Computed values

LAK with a full core hole on r2SCAN geometries run on amorphous In-Ga-Zn-O (In:Ga:Zn = 1:1:4), O atom (neighbours Ga at 1.89 Å (which has 4 O), Zn at 1.96 Å (4 O), Zn at 2.04 Å (4 O), Zn at 2.09 Å (5 O); 2.46 Å from the defect) at an O vacancy (charge +2; the missing O was bonded to 1 In and 3 Zn; nearest metals Zn at 2.0 Å, Zn at 2.3 Å, In at 2.4 Å, Zn at 2.6 Å and Zn at 3.3 Å), broadened by 1 eV, energy scale aligned to the experimental peak of ZnO (remark: such values missed their lab check; a learned potential made the glass) finished: onset of the O K-edge absorption (where the cross-section reaches 0.25 Mb) = 532.22 eV, centroid of the O K-edge absorption (over 528 to 548 eV) = 538.45 eV, peak energy of the O K-edge absorption (1st of 2 peaks) = 535.4 eV, peak energy of the O K-edge absorption (2nd of 2 peaks) = 543.4 eV
r2SCAN run on amorphous In-Ga-Zn oxide (In:Ga:Zn = 4:2:3), O atom (bonded to 1 In, 1 Ga and 1 Zn at 1.80 to 2.08 Å), defect-free, quenched sample 2 (remark: such values missed their lab check; a learned potential made the glass) finished: quadrupole coupling C_Q of ¹⁷O = 4.23 MHz, field-gradient asymmetry η = 0.29
LAK on r2SCAN geometries run on low-density amorphous InGaZnO4 (5.53 g/cm³), O atom (bonded to 1 In and 2 Ga at 1.83 to 2.22 Å), sample 3, generated by quenching, no defect introduced (remark: such values missed their lab check; a learned potential made the glass) finished: quadrupole coupling C_Q of ¹⁷O = 4.22 MHz
PBEsol + dilute-defect thermodynamics run on AlMo3 [Pm-3n], Mo on the Al site (remark: not checked against measurements) finished: effective (Arrhenius) formation energy at 300 °C (stoichiometric crystal) = 1.35 eV, effective (Arrhenius) formation energy at 300 °C (0.2 at.% excess Al) = 2.70 eV, effective (Arrhenius) formation energy at 300 °C (0.2 at.% excess Mo) = 0.00 eV
rev-vdW-DF2//r2SCAN+rVV10 run on α-cristobalite SiO2(101) with 2.4 OSiMe3 and 2.4 OH per nm², etch step (*O)Si(CH3)3 + FNO(g) → (*O)SiF(CH3)2 + CH3(NO)(g) (FNO replacing CH3), 1.63 nm² cell (remark: r2SCAN+rVV10 missed its lab check on barriers; a lower path may exist; a structure isn't fully relaxed) finished: reverse barrier (from the adsorbed products) = 3.17 eV
r2SCAN+rVV10//rev-vdW-DF2 run on CH3CCHC adsorbed on the Ni/Si-terminated NiSi(111) surface (remark: the same calculation in rev-vdW-DF2 missed its lab check) finished: formation energy (against CH4(g) and H2(g)) = 4.11 eV
LAK on r2SCAN geometries run on amorphous In-Ga-Zn-O (In:Ga:Zn = 2:1:3), In atom (bonded to 6 O; 3.93 Å from the defect) at an O vacancy holding one H (charge -1; as H on metal; the missing O was bonded to 1 In, 1 Ga and 2 Zn; nearest metals In at 1.9 Å, Ga at 1.9 Å, Zn at 2.4 Å, Zn at 2.4 Å and Zn at 3.4 Å) (remark: such values missed their lab check, which had only other elements; a learned potential made the glass; it may ionize in a larger cell; metals trap two of the electrons, and in HSE06 such forms are almost never as stable as charge +1) finished: quadrupole coupling C_Q of ¹¹⁵In = 273 MHz
B2GP-PLYP-D3(BJ)//ωB97X-D3(BJ) run on gas-phase ion-pair formation e⁻ + Sn(OtBu)4 → Sn(OtBu)3⁻ + OtBu⁺ (rearranged) + e⁻ (remark: not checked against measurements) finished: thermochemical threshold energy at 0 K = 6.29 eV
CCSD(T)//ωB97X-D3(BJ) run on the gas-phase dissociative ionization e⁻ + HMe-amd → Me-amd⁺ (rearranged) + H + 2 e⁻, parent molecule: N,N'-dimethylacetamidine finished: thermochemical threshold energy at 0 K = 12.28 eV
PBEsol run on Ir (fcc) sigma-3 (111)[1-10] symmetric tilt grain boundary containing Al, solute coverage of one atom per 0.77 nm² (remark: the same calculation in r2SCAN missed its lab check) finished: segregation energy from a substitutional site in bulk Ir (negative if bound) (most stable site) = -0.16 eV
r2SCAN ΔSCF on r2SCAN+rVV10 geometries run on HfO2(-111) (monoclinic, hydroxylated, 2.3 terminal OH nm⁻² + 2.3 bridging OH nm⁻²), C atom (bonded to H and 2 N) of intact adsorbed imidazole, adsorbed at an areal density of 0.76/nm² (remark: not checked against measurements) finished: core-level C 1s binding-energy shift (relative to C bonded to H and 2 N in gaseous imidazole) = 0.34 eV, initial-state part of the C 1s shift (relative to C bonded to H and 2 N in gaseous imidazole) = 1.68 eV, final-state (screening) part of the C 1s shift (relative to C bonded to H and 2 N in gaseous imidazole) = -1.34 eV
r2SCAN ΔSCF on HSE06 geometries run on a-HfO2/a-InGaZnO4 stack, O atom (bonded to 1 H at 0.97 Å, 1 Zn at 2.03 Å and 2 In at 2.12 to 2.33 Å; bonded to the added H; 5.4 Å into the amorphous InGaZnO4 from the interface) at Al on Ga's site with added H (charge +1; 6.1 Å into the amorphous InGaZnO4 from the interface) in a stack (remark: atoms' shifts narrowly missed their lab check; one small model of the interface) finished: core-level O 1s binding-energy shift (relative to the mean line inside the amorphous InGaZnO4 without the defect) = 2.09 eV